DFT results

r2SCAN with spin–orbit coupling + Boltzmann transport with a constant relaxation time gives HfSn [P213] (r2SCAN structure) (remark: the same calculation in r2SCAN missed its lab check on Hall coefficients for a constant mean free path; the lattice has imaginary phonons at 295 K in one or more functionals) an ordinary Hall coefficient R_0 in the weak-field limit at 295 K (negative for electron-like carriers) of 1.45 ×10⁻¹⁰ m³/C.